{"compound": "Na₃Cu₃P₂Se₂S₆", "space_group": "P1", "method": "r²SCAN", "average nearest-neighbor distance around Se (CN = 2) [Å]": 2.337}